Calculations on La4SbTe7 in P-4m2, tetragonal with r2SCAN+rVV10 yield an electric field gradient V_zz at Sb of -45.9 ×10²¹ V/m², an EFG asymmetry (Sb) of 0.00, a Sb NQCC (absolute value) of 603 MHz and a max. NQR freq. (Sb) of 181 MHz.

Calculations on FrMnAs in P4/nmm, tetragonal with r2SCAN+rVV10 yield an electric field gradient V_zz at As of -0.30 ×10²¹ V/m², an EFG asymmetry (As) of 0.00, an As NQCC (absolute value) of 2.25 MHz and a max. NQR freq. (As) of 1.13 MHz.

With DFT (r2SCAN), we obtain for BaSr2Si3O9 in P-1, triclinic an effective mass m_n* for electrons 18° away from [110] of 0.43 mₑ, an effective mass m_n* for electrons 2° away from [1−11] of 0.47 mₑ and an effective mass m_n* for electrons 9° away from [1−1−1] of 0.48 mₑ.

With DFT (r2SCAN), we obtain for LaMgRu in C2/m, monoclinic a C46 of -6.5 GPa.